DFT results

O vacancy with added H and F near the a-SiO₂/a-InGaZnO₄ interface, 1.6 Å into the amorphous SiO2 from interface 1
functional: HSE
remark: one site in one model; includes a wider rearrangement of the stack; not checked against measurements
ΔE of passivation exchanging atoms with molecular H₂ and F₂ (negative means exothermic), E_F = midgap of amorphous InGaZnO₄: -5.44 eV
passivation energy using HF as source, negative when exothermic, with E_F at mid-gap of amorphous InGaZnO₄: -2.54 eV